Formula & Symmetry & Case & Functional & Remark & Result & expt. \\
\hline
HCHO adsorbate on Ru(0001) & - & - & detailed balance with unit sticking on RPBE//rev-vdW-DF2 & the same calculation in rev-vdW-DF2 missed its lab check on binding energies & common logarithm of the desorption rate coefficient k$_{des}$ in s⁻¹ at 200 °C 11.7; common logarithm of the desorption rate coefficient k$_{des}$ in s⁻¹ at 300 °C 12.6; common logarithm of the desorption rate coefficient k$_{des}$ in s⁻¹ at 400 °C 13.2 & - \\
gaseous SiCl4 & - & name: silicon tetrachloride & ωB97M-V//ωB97X-D3(BJ) & - & Cl 3p weight in the hole orbital created by vertical ionization 100 %; √⟨r²⟩ of the orbital emptied upon vertical ionization 2.3 Å & - \\
interstitial H in non-crystalline Ga-Zn oxide of metal ratio Ga:Zn = 5:1 & - & number of atoms: 174, sample index: 3 & HSE06 (relaxed in HSE06) + transition-state theory with r2SCAN prefactors & a learned potential made the glass; the activation energy is too high, to judge by measurements & defect diffusivity at 100 °C in charge state +1, as log10(D in cm²/s) -19.9; defect diffusivity at 200 °C in charge state +1, as log10(D in cm²/s) -15.8; defect diffusivity at 300 °C in charge state +1, as log10(D in cm²/s) -13.2; defect diffusivity at 400 °C in charge state +1, as log10(D in cm²/s) -11.4 & - \\
hcp elemental cadmium & - & - & r²SCAN & - & lattice constant a 2.963 Å; c lattice constant 5.805 Å & a = 2.979, c = 5.618 Å \\
isolated system of one neutral germanium atom and one neutral selenium atom & - & lowest electronic state obtained, classical binary collision, repulsive part of the potential only, energy in the centre-of-mass frame & scalar-relativistic PBE0 & not checked against measurements & momentum transfer cross-section σ$_{mt}$ at a collision energy of 100 eV 3.90 Å²; momentum transfer cross-section σ$_{mt}$ at a collision energy of 300 eV 2.43 Å²; momentum transfer cross-section σ$_{mt}$ at a collision energy of 1000 eV 1.37 Å²; momentum transfer cross-section σ$_{mt}$ at a collision energy of 3000 eV 0.708 Å² & - \\
a-SiO$_2$ (4.1 OH/nm²) & - & RuO4 adsorbed on a full inhibitor layer of 1,2,4-triazole (bound by triazole + OH* → C2H2N3* + H2O; 3.4 per nm²), less one molecule per cell,, 1.45 nm² surface unit cell & rev-vdW-DF2//r2SCAN+rVV10 & not checked against measurements; one patch of a glass that a learned potential made; the slab has a lower form & adsorption energy for molecular (undissociated) adsorption, negative if favorable -0.40 eV & - \\
interstitial Ag solute atom in amorphous Si:H with c_H = 10 at.% & - & charge state q = +1, lowest-energy site per supercell, averaged over supercells & r²SCAN & a learned potential made the glass & net magnetic moment (spin) 0 μB & - \\
gaseous ZrEtCl⁻ & - & doublet, anion of: chloro(ethyl)zirconium & ωB97M-V//ωB97X-D3(BJ) & - & E$_{el}$(quartet) − E$_{el}$(doublet) 0.30 eV & - \\
reaction Al(C2H5)* + H* → Al* + C2H6* on NiAl(110) & - & - & non-spin-polarized r2SCAN+rVV10//rev-vdW-DF2 & the same calculation in rev-vdW-DF2 missed its lab check; these minima needn't be the lowest & forward energy barrier measured from the nearest reactant-side minimum along the reaction path 1.695 eV; E$_a$,rev from the local minimum directly following the TS 1.000 eV & - \\
NH$_2$ adlayer on the Pt(111) surface & - & 1.29 nm² surface supercell & optB88-vdW//rev-vdW-DF2 & a forced packing, past saturation; the thin slab's top layer has slid & average formation energy per adsorbed species at 14.8 per square nanometre, relative to NH$_3$ and H$_2$ in the gas phase 1.18 eV & - \\
GaAs (F-43m) at a substitutional S doping level of 6.9×10²⁰ cm⁻³ (As-site dopant fraction x = 3.12%) & - & neutral dopants on a regular lattice, r2SCAN cell of the dopant-free crystal, SOC off & r²SCAN & the same calculation in HSE06 missed its lab check & calculated doping-induced band gap change between the host-like band edges -0.078 eV & - \\
isolated system of one neutral argon atom and one neutral gallium atom & - & interaction energy as a fraction of the bare internuclear repulsion, lowest state identified & scalar-relativistic r2SCAN & not checked against measurements & screening function at r = 3 Å 1.3e-05; screening function at r = 3.25 Å -9.01e-07 & - \\
NbOsTe$_4$ & Pmn2$_1$ & relaxed using the r2SCAN functional, a the shortest axis and c the longest & r²SCAN & without dispersion, so weakly bound layers or chains may lie too far apart & ⟨v$_F$⟩ 2.89 ×10⁵ m/s & - \\
gas-phase reaction Ge(tBu)Cl3 → GeHCl3 + Me2C=CH2 & - & - & transition-state theory on CCSD(T)//PBE0-D3(BJ) & not checked against measurements & lg(k∞/s⁻¹) at T = 200 °C -27.4; lg(k∞/s⁻¹) at T = 300 °C -20.2; lg(k∞/s⁻¹) at T = 400 °C -15.2 & - \\
the gas-phase reaction Y(Me-amd)3 → Y(Me-amd)2 + Me-amd & - & Me-amd: N,N'-dimethylacetamidinato & a collision-limit estimate on PBE0-D3(BJ) & not checked against measurements & log10 of the upper-bound first-order rate constant (s⁻¹) in the high-pressure limit at 200 °C -30.4; log10 of the upper-bound first-order rate constant (s⁻¹) in the high-pressure limit at 300 °C -21.6; log10 of the upper-bound first-order rate constant (s⁻¹) in the high-pressure limit at 400 °C -15.4 & - \\
amorphous oxide with a metal composition of In:Ga:Zn = 3:1:2 & - & In atom (bonded to 5 O; to 6 O without the defect; 2.06 Å from the defect) at an O vacancy (charge +2; the missing O was bonded to 2 In, 1 Ga and 1 Zn; nearest metals In at 2.1 Å, In at 2.3 Å, Ga at 2.4 Å, Zn at 2.9 Å and Ga at 3.3 Å) & r²SCAN & not checked against measurements; a learned potential made the glass; includes a lasting rearrangement of the glass; without the cell's charged background, about 0.2 eV higher per unit of positive charge; with the core hole its sign may differ & initial-state chemical shift of the In 1s binding energy from its mean in the defect-free film -0.15 eV; initial-state In 1s core-level binding energy shift relative to the same atom in the defect-free structure 0.09 eV & - \\
zinc-blende-type Al$_{0.75}$Sc$_{0.25}$N alloyed with Ga at a cation fraction of 8.33% & - & zero stress, one Al$_{32}$Sc$_{12}$Ga$_4$N$_{48}$ special quasirandom structure (SQS) & r²SCAN & not checked against measurements & energy above the wurtzite phase 93.2 meV per formula unit & - \\
gaseous Zr(NMe2)2(OH) & - & name: bis(dimethylamido)(hydroxo)zirconium & ωB97M-V//ωB97X-D3(BJ) & - & energy of the relaxed cation relative to the cation at the neutral geometry -0.17 eV; negative-ion energy change on relaxing from the neutral's geometry -0.08 eV & - \\
gas-phase GeCl$_3$(NiPr$_2$) fragmentation yielding GeCl$_3$ and NiPr$_2$ & - & - & ωB97M-V//ωB97X-D3(BJ) & not checked against measurements & D_0 3.03 eV & - \\
clean germanium (001) surface with a 2×1 reconstruction & - & reaction SnH4(g) → SnH3* + H* (dissociative adsorption) at neighbouring atoms of two dimers in one row (bare Ge and bare Ge), surface cell area 2.56 nm² & RPBE//r2SCAN+rVV10 & not checked against measurements & adsorption energy prior to reaction, negative for binding -0.03 eV; E$_{rxn}$ (product vs. separated reactants) -0.97 eV & - \\
isolated system of one neutral manganese atom and one neutral rhodium atom & - & lowest electronic state found, relative to the separated-atom limit & scalar-relativistic r2SCAN & not checked against measurements & interatomic potential energy U(r) at r = 0.25 Å 11407.8 eV; interatomic potential energy U(r) at r = 0.3 Å 7360.0 eV; interatomic potential energy U(r) at r = 0.35 Å 4936.1 eV; interatomic potential energy U(r) at r = 0.4 Å 3439.0 eV; interatomic potential energy U(r) at r = 0.45 Å 2459.5 eV; interatomic potential energy U(r) at r = 0.5 Å 1805.9 eV & - \\
gas-phase dissociative electron attachment e⁻ + SbCl2(OEt) → SbCl2 + OEt⁻ & - & - & CCSD(T)//ωB97X-D3(BJ) & not checked against measurements & minimum energy thermochemically required for the reaction at 0 K 1.58 eV & - \\
hafnium(IV) oxide & Pca2$_1$ & point defect Ag$_\text{i}$, at the lowest point of the migration energy curve & HSE & a rival form or path lies close; not checked against measurements & P$_{min}$ (q = +1, E$_F$ at VBM), lowest principal value of the elastic dipole tensor P$_{ij}$ (P > 0 for expansion) 20.2 eV; elastic dipole P$_{mid}$ (intermediate eigenvalue, positive for outward expansion of the crystal), charge +1, E$_F$ = VBM 22.9 eV; largest eigenvalue of the defect force-dipole tensor at charge +1, with the Fermi level at the valence band edge (positive when the defect expands the lattice) 30.5 eV & - \\
the asymmetric 47° grain boundary (-3 7 -6)/(-3 1 -6) in C11b MoSi2 & - & - & r²SCAN & a lower structure may exist & interfacial excess volume per unit area 0.38 Å; nearest-neighbour Si–Si spacing (minimum) 2.32 Å; minimum Si-Mo internuclear distance 2.41 Å; nearest-neighbour Mo–Mo spacing (minimum) 3.01 Å & - \\